Simulation summary

## Mn2Zn5Ga in Pbam
r2SCAN+rVV10 results
DOS near E_F (about ±0.4 eV): 0.371 states/eV per atom
spin polarization near the Fermi level: -33.94 %
max. atomic spin moment m_s: 3.442 Bohr magnetons

## MnIr2 in C2/m
HSE06 hybrid DFT results
remark: not the ground state; doubtful
enthalpy of formation: 0.62 eV/atom

## He in Fm-3m, at 4.5 GPa
optB86b-vdW results
theoretical band gap: 18.39 eV

## MgHg3S4 in C2/m
HSE06 hybrid DFT results
avg. 1NN shell distance (S site): 2.776 Å

## GeAs2Te4 in R-3m, -2% uniaxial strain along [11-20]
r2SCAN+rVV10 results
E_strained − E_unstrained: 2.856 meV/atom
longitudinal stress in uniaxial tension (+) or compression (−): -1.691 GPa

## Ni2Ag2Sn3 in Amm2
MVS results
DOS near E_F (about ±0.2 eV): 0.477 states/eV per atom

## Ni5Pd in P4/mmm
BLYP results
DOS near E_F (about ±0.2 eV): 1.764 states/eV per atom
spin polarization near the Fermi level: -81.12 %
max. atomic spin moment m_s: 0.681 Bohr magnetons

## CaNiSi2 in P63/mmc, +2% uniaxial strain along [0001]
DFT-LDA results
DOS near E_F (about ±0.2 eV): 0.316 states/eV per atom